DFT results

Q: What does r2SCAN give for O₄PoSr₂ in #55?
A: The electron effective mass mn* (density of states) is 2.2 m0, the 300 K effective density of conduction-band states NC is 8e+19 cm^-3, the CB1–CB2 separation is 0.00 eV, the mh* is 2.1 m0, the density-of-states mass md* for holes is 4.8 m0 and the effective valence band density of states (300 K) is 2.7e+20 cm^-3.

Q: What does r2SCAN give for intermetallic BaNi₂Al₉ in #191?
A: The unsigned quadrupole coupling constant (QCC) of Ni is 6.96 MHz and the highest ν_NQR(Ni) is 3.48 MHz.

Q: What does HSE06 give for CeCu₂O₂Te₂Y in #99?
A: The calculated Eg^dir is 2.33 eV.

Q: What does r2SCAN+rVV10 give for HI₂Np in #8?
A: The electron effective mass perpendicular to the ab plane is 1.8 m0, the a-axis electron effective mass is 3.3 m0 and the me* along b is 3.5 m0.

Q: What does HSE06 give for the calcium copper fluoride Ca₂CuF₆ in #136?
A: The calculated E_gap is 4.48 eV.

Task: estimate the r2SCAN result for Ti2Co2Rh2ZnAl in P-4m2.
Answer: formation energy per atom -0.70 eV atom⁻¹

Q: What does r2SCAN give for the nickel scandium sulfide NiScS₂ in #156?
A: The interband ε2 at 3 eV is 6.8 and the interband ε2 at 5 eV is 4.9.

Task: estimate the r2SCAN result for SrPdZn2 in Cmcm.
Answer: spectral reflectance R(λ) at 450 nm 51 %, spectral reflectance R(λ) at 550 nm 67 %, spectral reflectance R(λ) at 633 nm 69 % and spectral reflectance R(λ) at 650 nm 70 %

Q: What does r2SCAN give for intermetallic Ti₂Ga₃Al in #65?
A: The unscreened free-electron (Drude) plasma energy is 3.80 eV, the lowest of the three principal unscreened plasma energies is 3.17 eV, the lowest-energy plasmon is 15.91 eV, the solar absorptance of an opaque sample is 45 %, the visible light transmittance of a 10 nm film is 19 % and the spectral width of the indefinite-permittivity range is 0.00 eV.

Task: estimate the r2SCAN result for AgZnAl in Imm2.
Answer: maximum ρλ over the transport axes 21.5 ×10⁻¹⁶ Ω m²

Task: estimate the r2SCAN result for intermetallic HoZnIn in #194.
Answer: intraband plasma frequency 3.93 eV, root-mean-square Fermi velocity 4.65 ×10⁵ m/s, resistivity–mean free path product (ρλ) 17.6 ×10⁻¹⁶ Ω m², ħω_p,min 2.90 eV, maximum plasma energy ħω_p 4.35 eV and figure of merit ρλ along the optimal transport axis 15.4 ×10⁻¹⁶ Ω m²

Q: What does r2SCAN give for intermetallic TaRh₃Ga₂ in #123?
A: The interband ε2 at 3 eV is 14 and the interband ε2 at 5 eV is 9.2.

Task: estimate the r2SCAN+rVV10 result for the thallium yttrium protactinium selenide Tl₂YPaSe₄ in #10.
Answer: calculated E_gap 0.00 eV

Q: What does r2SCAN give for intermetallic LaPd₃Al₂ in #63?
A: The formation energy per atom is -0.91 eV atom⁻¹.

Q: What does r2SCAN give for the barium iridium hydride BaIrH₅ in #33?
A: The Vzz(Ba) is 5.85 ×10²¹ V/m², the ηQ(Ba) is 0.62, the unsigned quadrupole coupling constant (QCC) of Ba is 33.4 MHz and the highest ν_NQR(Ba) is 17.7 MHz.

Q: What does r2SCAN+U give for O₆SbSnV in #102?
A: The formation energy per atom is -2.05 eV atom⁻¹.

Q: What does r2SCAN give for intermetallic DyGa in #63?
A: The Fermi-level DOS projected onto Dy 5d orbitals (per eV per Dy atom) is 0.79, the Fermi-level DOS projected onto Ga 4s orbitals (per eV per Ga atom) is 0.007 and the Fermi-level DOS projected onto Ga 4p orbitals (per eV per Ga atom) is 0.27.

Q: What does r2SCAN give for the 193Ir Mössbauer effect in IrN₆Na₃O₁₂ in #166?
A: The δIS (Ir, rel. to Ir metal) is -0.83 mm/s.

Task: estimate the r2SCAN result for intermetallic Rh₂PdSn in #139.
Answer: V/N 15.4 Å^3/atom

Task: estimate the r2SCAN result for the gold tantalum sulfide AuTa₂S₄ in #44.
Answer: second-order elastic constant C11 150 GPa, second-order elastic constant C12 34.1 GPa, second-order elastic constant C13 30.1 GPa, second-order elastic constant C22 189 GPa, second-order elastic constant C23 28.3 GPa and second-order elastic constant C33 148 GPa

Q: What does r2SCAN give for the vanadium tin arsenide V₆SnAs in #200?
A: The minimum V–V interatomic distance is 2.30 Å, the dNN(V–As) is 2.67 Å and the dNN(V–Sn) is 2.72 Å.

Task: estimate the r2SCAN result for Zr12CuAl3 in P4/mmm.
Answer: maximum ρλ over the transport axes 16.6 ×10⁻¹⁶ Ω m²

Q: What does r2SCAN shifted to the HSE06 gap give for F₂LaS₂Y in #99?
A: The static refractive index n(0) is 2.30, the ε_inf is 5.29, the refractive index at 589 nm is 2.41, the long-wavelength birefringence is 0.160, the optical birefringence at 589 nm is 0.208 and the direct optical absorption onset E_onset at 1 μm⁻¹ is 2.77 eV.

Task: estimate the r2SCAN result for Bi₃FO₄ in #15.
Answer: hole effective mass at 2° from the c axis 1.3 m0, effective mass of holes in the b direction 4.0 m0 and mh at 2° to the (100) plane normal 10 m0

Q: What does r2SCAN+rVV10 give for C₁₆H₃₆I₈N₄O₄Pb₃ in #2?
A: The density-of-states mass md* for holes is 3.6 m0, the effective valence band density of states (300 K) is 1.7e+20 cm^-3 and the energy separation between the two highest valence bands is 0.04 eV.

Task: estimate the r2SCAN+U result for the sodium iron chloride Na₂Fe₃Cl₈ in #148.
Answer: mn* parallel to the (001) plane 4.5 m0

Q: What does r2SCAN give for the chromium manganese arsenide CrMn₂As₄ in #12?
A: The 3d orbital population per Cr atom (occupied states) is 5.0, the centre of gravity of the occupied Cr 3d states with respect to the Fermi energy is -2.22 eV, the 3d orbital population per Mn atom (occupied states) is 5.6, the centre of gravity of the occupied Mn 3d states with respect to the Fermi energy is -3.01 eV, the 4s orbital population per As atom (occupied states) is 1.7 and the centre of gravity of the occupied As 4s states with respect to the Fermi energy is -10.93 eV.

Task: estimate the r2SCAN result for intermetallic CrPd₄ in #87.
Answer: formation energy per atom -0.12 eV atom⁻¹

Q: What does r2SCAN give for intermetallic MgHf₂Zn₂ in #127?
A: The formation energy per atom is -0.14 eV atom⁻¹.

Task: estimate the r2SCAN result for La2Rh3Sn in R-3m.
Answer: maximum ρλ over the transport axes 17.6 ×10⁻¹⁶ Ω m²

Q: What does r2SCAN+rVV10 give for C₁₂H₃₂Cl₂MgN₄O₆ in #2?
A: The shear modulus is 5.5 GPa, the Young's modulus (Y) is 14.5 GPa, the Poisson ratio is 0.33, the density is 1.39 g/cc, the bulk modulus of elasticity is 13.5 GPa and the universal anisotropy factor AU is 4.8.

Task: estimate the r2SCAN result for intermetallic MgTiRh₄Zn₂ in #123.
Answer: shear modulus 81.5 GPa, Young's modulus (Y) 213 GPa, Poisson ratio 0.31, density 9.21 g/cc, bulk modulus of elasticity 182 GPa and universal anisotropy factor AU 0.25